Simulation summary

According to r2SCAN+U, La16Ni7VO24F16 (P1) (remark: the magnetic order is undecided) has a largest atom-resolved magnetic moment of 1.69 μ_B, a volume magnetization μ0M of 0.04 T and a lowest energy among non-FM spin configurations, referenced to FM of -46 meV per magnetic atom.